First-principles data

substitutional Cl on the Cu sublattice at the Σ5 (310)/[001] STGB in θ-CuAl2, replacing Cu at the grain-boundary plane, solute density 1/0.91 nm⁻² by DFT-r2SCAN (remark: not checked against measurements; the solute relaxes over 1 Å off that site) => segregation energy from its most stable form, off the lattice sites beside an empty Cu site, in bulk CuAl2 (negative if bound) -0.33 eV